| Crystal | System | Functional | Remark | Result |
|---|---|---|---|---|
| Si(100)-2×1 surface saturated with H–Si–Si–NH₂ dimers, all oriented the same way within a row | C atom (in C2H4O2; bonded to 3 H and C) of reacted acetic acid (inserted into a surface Si-Si bond), θ = 0.85 nm⁻² | r²SCAN ΔSCF on r²SCAN+rVV10 geometries | other products may be lower | E_B(C 1s) (adsorbate-free surface E_vac = 0, calibrated to one experimental line) 289.31 eV |
| amorphous HfO2 with 6.7 OH per nm² | C atom (bonded to H and 3 F) of intact adsorbed CHF3, coverage 0.84 per nm² | HSE06 ΔSCF on r²SCAN+rVV10 geometries | its lab check passed, but had no case like this; one small patch, and a learned potential made the glass | E_B(C 1s) (adsorbate-free surface E_vac = 0, calibrated to one experimental line) 297.55 eV |
| bare Mo(110) slab | C atom (in C2H6In; bonded to 3 H and In, and to Mo of the surface) of the adsorbed product of the step InMe3 → InMe2* + Me*, θ = 0.89 nm⁻² | PBEsol ΔSCF on r²SCAN+rVV10 geometries | its lab check passed, but had no case like this; the product may have lower forms | C 1s core-level binding energy relative to E_F (calibrated against one experimental peak) 283.36 eV |
| H/Ru(0001) (1 ML, fcc hollow) | C atom (in C11H24N3Zr, which has no bond to the surface; bonded to 3 H and N; C-N 1.45 Å; one of 5 alike) of reacted ZrCp(NMe2)3 (turned into C11H24N3Zr (with H from the slab, with no bond to the surface)), θ = 0.99 nm⁻² | r²SCAN ΔSCF on r²SCAN+rVV10 geometries | its lab check passed, but had no case like this; other products may be lower; the hole is probably overscreened in this small cell; a charge-transfer final state, so the main line may lie higher | C 1s core-level binding energy relative to E_F (calibrated against one experimental peak) 286.65 eV |
| bare NiSi (010) substrate (Pnma axes, b < a, c) | C atom (in C2H5Ga; bonded to 3 H and C) of reacted GaEt3 (split into C2H5Ga (on Ni) and 2 × C2H5 (on Si)), θ = 0.89 nm⁻² | r²SCAN ΔSCF on r²SCAN+rVV10 geometries | its lab check passed, but had no case like this; the thin slab distorts; the surface is metastable, as it has a lower form; other products may be lower | C 1s core-level binding energy relative to E_F (calibrated against one experimental peak) 284.97 eV |
| α-cristobalite SiO2(101) with 4.9 single silanols per nm² | C atom (in C9H17N2Zr; bonded to H, 2 C and Zr; one of 5 alike) of the adsorbed product of the step O-H* + ZrCp(NMe2)3 → O-Zr(C5H5)(NMe2)2* + HNMe2, coverage 0.61 per nm² | HSE06 ΔSCF on r²SCAN+rVV10 geometries | its lab check passed, but had no case like this; the product may have lower forms | E_B(C 1s) (adsorbate-free surface E_vac = 0, calibrated to one experimental line) 290.34 eV |
| clean RuAl(110) | C atom (bonded to H, 2 C and Ru; C-C 1.42 to 1.43 Å, C-Ru 2.22 Å; one of 3 alike) of intact adsorbed Ru(EtCp)2, θ = 1.00 nm⁻² | PBEsol ΔSCF on r²SCAN+rVV10 geometries | its lab check passed, but had no case like this; partly dissociated, with a bond stretched by over 18%; at best metastable, as a reacted form is lower; a charge-transfer final state, so the main line may lie higher | C 1s core-level binding energy relative to E_F (calibrated against one experimental peak) 284.93 eV |
| clean AlN(101̄0) | C atom (in C2H6N; bonded to 3 H and N; C-N 1.44 Å) of the adsorbed product of the step Hf(NMe2)4 → Hf(NMe2)3* + NMe2*, θ = 1.08 nm⁻² | HSE06 ΔSCF on r²SCAN+rVV10 geometries | its lab check passed, but had no case like this; the product may have lower forms | E_B(C 1s) (adsorbate-free surface E_vac = 0, calibrated to one experimental line) 290.45 eV |